Computed values

ZrS2 (100) [P21/m] (4.8 Å film) was studied in HSE, where its specific surface energy equals 0.1 J/m².